DFT results

1. LiCa3Zr3TaO12 (space group P21): r2SCAN meta-GGA bulk modulus 151 GPa
2. AlBa$_2$Ge$_2$ (space group Ibam): r2SCAN meta-GGA bulk modulus 34 GPa
3. NdThCo4 (space group R3m): r2SCAN meta-GGA bulk modulus 97 GPa
4. TaFeCaSrO$_6$ (space group P2$_1$): r2SCAN meta-GGA bulk modulus 172 GPa
5. SnInTe$_3$ (space group R$\bar{3}$): r2SCAN+rVV10 bulk modulus 26 GPa
6. Sc2O (space group Fd-3m): r2SCAN meta-GGA bulk modulus 109 GPa
7. In$_2$MgLi$_6$ (space group Pnnm): r2SCAN meta-GGA bulk modulus 27 GPa
8. WCoSi (space group Pnma): r2SCAN meta-GGA bulk modulus 274 GPa
9. IrMn$_3$La$_2$Si$_4$ (space group P$\bar{4}$m2): r2SCAN meta-GGA bulk modulus 102 GPa
10. PtTa (space group P4/mmm): r2SCAN meta-GGA bulk modulus 267 GPa
11. ordered Ta$_{0.5}$Nb$_{0.5}$O$_2$ (space group I4$_1$): r2SCAN meta-GGA bulk modulus 242 GPa
12. AlInZnO$_4$ (space group Cmcm): r2SCAN meta-GGA bulk modulus 176 GPa
13. SrLaMgRuO6 (space group Pc, no. 7): r2SCAN meta-GGA bulk modulus 149 GPa
14. In$_3$CuP$_2$S$_2$ (space group P$\bar{4}$m2): r2SCAN+rVV10 bulk modulus 73 GPa
15. FeAl$_2$O$_4$ (ferrous aluminate) (space group I4$_1$/amd): r2SCAN+U bulk modulus 206 GPa; vs measured: FeAl2O4 (hercinite, Fd-3m): bulk modulus = 210.3 GPa (adiabatic)
16. PdMgSr (space group Pnma): r2SCAN meta-GGA bulk modulus 45 GPa
17. Sc2MgO (space group R-3m): r2SCAN meta-GGA bulk modulus 81 GPa
18. SrAs$_2$O$_6$ (space group P$\bar{3}$1m): GGA-PBEsol bulk modulus 119 GPa
19. DyHCl$_2$ (space group P6$_3$/mmc): r2SCAN+rVV10 bulk modulus 33 GPa
20. Ti$_2$P (space group P$\bar{6}$2m): r2SCAN meta-GGA bulk modulus 166 GPa
21. AlMgY$_3$ (space group Cmcm): r2SCAN meta-GGA bulk modulus 52 GPa
22. BeZnGe$_2$N$_4$ (space group I$\bar{4}$): r2SCAN+rVV10 bulk modulus 200 GPa
23. Ir$_2$PdF$_9$ (space group P$\bar{1}$): r2SCAN meta-GGA bulk modulus 51 GPa
24. RhNb$_5$Ta$_6$ (space group Immm): r2SCAN meta-GGA bulk modulus 199 GPa